## coincidence interface of tetragonal MoSi2(110) with O-terminated α-quartz SiO2(0001), 9:7 lattice match, 19° rotation, strains of 4.4% and 4% in SiO₂
r²SCAN results
remark: an idealized interface; the partner is strained, as a thick film wouldn't be; a lower structure may exist; the partner has distorted
r_min(Mo–O) across the interface: 1.95 angstrom
r_min(Mo–Si) across the interface: 3.43 angstrom
r_min(Si–O) across the interface: 1.62 angstrom
shortest Si-Si distance across the interface: 2.95 Å